DFT results

## monoclinic ScNb4GaSi3 (space group No. 7)
GGA-PBEsol results
PBEsol orientation-averaged coefficient of linear thermal expansion α at 300 K in the full quasiharmonic approximation: 7.2 ppm/°C
fraction of the positive thermal expansion canceled by negative-Grüneisen modes at 300 K (PBEsol): 0.0 %

## tetragonal DyCd2In (space group No. 123)
GGA-PBEsol results
PBEsol orientation-averaged coefficient of linear thermal expansion α at 300 K in the full quasiharmonic approximation: 20.2 ppm/°C
fraction of the positive thermal expansion canceled by negative-Grüneisen modes at 300 K (PBEsol): 0.0 %
PBEsol thermal expansion mismatch with 21 × 10⁻⁶/K (average linear coefficient at 300 K): 3.1 ppm/°C

## MgZn2-type Na2Ba
GGA-PBEsol results
PBEsol orientation-averaged coefficient of linear thermal expansion α at 300 K in the full quasiharmonic approximation: 44.4 ppm/°C
fraction of the positive thermal expansion canceled by negative-Grüneisen modes at 300 K (PBEsol): 0.0 %

## Ga3Si5P2 (space group R3m)
GGA-PBEsol results
PBEsol orientation-averaged coefficient of linear thermal expansion α at 300 K in the full quasiharmonic approximation: 2.2 ppm/°C
fraction of the positive thermal expansion canceled by negative-Grüneisen modes at 300 K (PBEsol): 59 %